[r2SCAN+rVV10] bare Co(0001), MoO2Cl2 adsorbed on a full inhibitor layer of trimethoxy(propyl)silane (bound by Si(nPr)(OMe)3 → SiC6H15O3* + ½ H2; 1.4 per nm²), less one molecule per cell,, 1.47 nm² cell: shortest adsorbate–surface O–Co distance (O of the adsorbate, Co of the surface) = 2.01 Å, shortest adsorbate–surface Mo–Co distance (Mo of the adsorbate, Co of the surface) = 2.40 Å, precursor Mo height relative to the top of the undisturbed layer (highest heavy atom) = -1.8 Å, net QTAIM (Bader) charge of the adsorbed species = -1.31 e
[r2SCAN+rVV10] model of the native oxide film on cobalt, wurtzite CoO(0001) with bridging OH at a surface density of 5.7 nm⁻², H2O adsorbed on a full inhibitor layer of (dimethylamino)trimethylsilane (bound by SiMe3(NMe2) + H* → SiC3H9* + C2H7N; 2.8 per nm²), lateral cell area: 1.40 nm² (remark: includes a rearrangement of the surface): shortest adsorbate–surface O–Co distance (O of the adsorbate, Co of the surface) = 2.02 Å, shortest adsorbate–surface H–O distance (H of the adsorbate, O of the surface) = 1.61 Å, percentage elongation of the most stretched O-H bond of the adsorbate = 5 %, net QTAIM (Bader) charge of the adsorbed species = 0.00 e